Simulation summary

We ran PBEsol, from the optical spectrum on cubic BiCu2Pt [F-43m] (wavelength: 633, thickness: 10) and found that its free-carrier plasma frequency ω_p is 5.30 eV.

We ran r2SCAN, from the optical spectrum on TeI4F2 [I4/mmm] and found that its free-carrier plasma frequency ω_p is 4.04 eV.

We ran r2SCAN, from the optical spectrum on SrPt2B [P6222] and found that its free-carrier plasma frequency ω_p is 2.90 eV.

When tetragonal Cu12Tl5K3Te16 [P4/mmm] (wavelength: 555, thickness: 200) is calculated with PBEsol, from the optical spectrum, the free-carrier plasma frequency ω_p is 3.97 eV.

We ran r2SCAN, from the optical spectrum on NaHfS2 [R-3m] and found that its free-carrier plasma frequency ω_p is 4.21 eV.

When MoPtSi [Pnma] is calculated with r2SCAN, from the optical spectrum, the free-carrier plasma frequency ω_p is 2.79 eV.

We ran r2SCAN+rVV10, from the optical spectrum on Ca2AcCu3O6 [C2/m] and found that its free-carrier plasma frequency ω_p is 3.76 eV.

We ran r2SCAN, from the optical spectrum on trigonal NbHg3F6 [P-31m] and found that its free-carrier plasma frequency ω_p is 5.63 eV.

When tetragonal Mo2LiS4 [I4_122] (wavelength: 633, thickness: 10) is calculated with r2SCAN, from the optical spectrum, the free-carrier plasma frequency ω_p is 1.26 eV.

When orthorhombic Ga3PdSr [Cmcm] is calculated with r2SCAN, from the optical spectrum, the free-carrier plasma frequency ω_p is 4.11 eV.

When RhTe2 [Pa-3] is calculated with r2SCAN, from the optical spectrum, the free-carrier plasma frequency ω_p is 4.01 eV.

When alpha-Ta5Si3 [I4/mcm] is calculated with r2SCAN+rVV10, from the optical spectrum, the free-carrier plasma frequency ω_p is 4.03 eV.

We ran r2SCAN+rVV10, from the optical spectrum on tetragonal BiSnMg2Ba [P4/nmm] (wavelength: 633, thickness: 10) and found that its free-carrier plasma frequency ω_p is 4.08 eV.

When hexagonal NbB2 is calculated with r2SCAN, from the optical spectrum, the free-carrier plasma frequency ω_p is 8.66 eV.

When cubic ReNbTi2 [Fm-3m] is calculated with r2SCAN, from the optical spectrum, the free-carrier plasma frequency ω_p is 5.34 eV.

We ran r2SCAN+rVV10, from the optical spectrum on MgCd [Pm-3m] and found that its free-carrier plasma frequency ω_p is 8.54 eV.

We ran r2SCAN, from the optical spectrum on tetragonal Sn2Cd2Ba [I4/mmm] (wavelength: 508, thickness: 10) and found that its free-carrier plasma frequency ω_p is 5.44 eV.

We ran r2SCAN, from the optical spectrum on tetragonal In3Li2 [I4_1/amd] and found that its free-carrier plasma frequency ω_p is 5.04 eV.

We ran r2SCAN, from the optical spectrum on Y2Mo3Sn4 [Immm] (wavelength: 250, thickness: 10) and found that its free-carrier plasma frequency ω_p is 3.12 eV.

We ran r2SCAN+rVV10, from the optical spectrum on orthorhombic In3Mg2Te5 [Immm] and found that its free-carrier plasma frequency ω_p is 4.07 eV.

When SrMgSb2 [P4/nmm] is calculated with r2SCAN, from the optical spectrum, the free-carrier plasma frequency ω_p is 4.41 eV.

We ran r2SCAN+rVV10, from the optical spectrum on orthorhombic Y2B3C2 [Cmmm] and found that its free-carrier plasma frequency ω_p is 4.75 eV.

We ran r2SCAN, from the optical spectrum on tetragonal Bi2SrKO6 [I-42m] and found that its free-carrier plasma frequency ω_p is 3.55 eV.

When tetragonal Hg5MgLi [P4/mmm] (wavelength: 250, thickness: 10) is calculated with PBEsol, from the optical spectrum, the free-carrier plasma frequency ω_p is 7.01 eV.

We ran r2SCAN+rVV10, from the optical spectrum on monoclinic Cu4Na3Se4 [C2/m] and found that its free-carrier plasma frequency ω_p is 2.32 eV.

We ran r2SCAN+rVV10, from the optical spectrum on In2SbTe [P4/mmm] and found that its free-carrier plasma frequency ω_p is 6.02 eV.

When cubic BiSb [Fm-3m] (wavelength: 532, thickness: 10) is calculated with PBEsol, from the optical spectrum, the free-carrier plasma frequency ω_p is 6.33 eV.

When tetragonal Ba2Ge3AsF2 [P4mm] (wavelength: 633, thickness: 10) is calculated with PBEsol, from the optical spectrum, the free-carrier plasma frequency ω_p is 4.57 eV.

When KBaCu2As2 [P-3m1] (wavelength: 633, thickness: 10) is calculated with r2SCAN, from the optical spectrum, the free-carrier plasma frequency ω_p is 3.36 eV.

When monoclinic Sn2In2Hg [P2_1/m] is calculated with r2SCAN+rVV10, from the optical spectrum, the free-carrier plasma frequency ω_p is 6.37 eV.

We ran r2SCAN, from the optical spectrum on YPt2Cd [Fm-3m] and found that its free-carrier plasma frequency ω_p is 6.66 eV.

When BaSn4P5 [R-3m] is calculated with r2SCAN, from the optical spectrum, the free-carrier plasma frequency ω_p is 3.60 eV.